Simulation summary

r²SCAN+U gives LiMn₂F₅ in I4₁/amd, No. 141 a volume of 14.3 Å³ per atom.
HSE06 gives CsBiF₄ in P-3m1, No. 164 a formation energy of -2.58 eV per atom.
r²SCAN+rVV10 predicts that Tl2PtF6 in P-3m1 has a density of 8.45 g/cm³, an energy above competing phases of -36 meV/atom and a cohesive energy of 3.67 eV/atom.
HSE06 gives LaAcCl₆ in P-3, No. 147 a calculated band gap of 5.98 eV.
HSE06 predicts that MnTeO₄ in I4₁md, No. 109 has a band gap by HSE06 of 0.00 eV.
r2SCAN gives TiNiAs in P-62m, No. 189 (spin-restricted) a shear modulus of 84 GPa and a Young's modulus of 217 GPa.
r²SCAN+U gives Rb₂NaMoF₆ in P4/mmm, No. 123 a formation energy of -2.96 eV per atom.
r²SCAN+rVV10 predicts that thallium(I) orthoborate in P6₃/m, No. 176 has a magnetic moment of 0.00 μB per atom.